At the LAK on r2SCAN geometries level, a Ga atom (bonded to 4 O; 3.06 Å from the defect) at interstitial H (charge +1; as a hydroxyl; nearest metals Ga at 2.4 Å, Zn at 2.6 Å, Ga at 2.6 Å, Ga at 3.1 Å and Zn at 3.1 Å) in amorphous InGaZnO4 (remark: such values missed their lab check; a learned potential made the glass) shows a ⁷¹Ga NMR quadrupolar coupling parameter C_Q of 16.7 MHz. At the LAK on r2SCAN geometries level, a Ga atom (bonded to 5 O at 1.88 to 2.01 Å) (the highest in coupling of 3 such) in amorphous Ga2O3 (defect-free, melt-quenched sample 3) (remark: such values missed their lab check; a learned potential made the glass) shows a ⁷¹Ga NMR quadrupolar coupling parameter C_Q of 19.1 MHz.